First-principles data

Within r2SCAN+rVV10, the (010) BeCs2F4 surface in Pnma is found to have an ionisation energy I at the semilocal level of 7.85 eV and a CBM depth below vacuum (semi-local functional) of -0.11 eV.